Calculations on Zr2TiSSe5 (space group Cm) (at 2 GPa) with rVV10 yield a mean density of states in a window of roughly ±0.2 eV centred on EF of 0.165 states/eV per atom.
Calculations on CaCo2Si2 (space group I4/mmm) with PBEsol yield a ρλ along the c-axis of 11.91 10⁻¹⁶ Ω m².
Calculations on B6AsP3Sb2 (space group P1) with RPA@r2SCAN yield a ΔEf of -0.13 eV atom⁻¹.
With HSE06, we obtain for Nb10AgAu (space group C2/m) a calculated band gap Eg of 0.00 eV.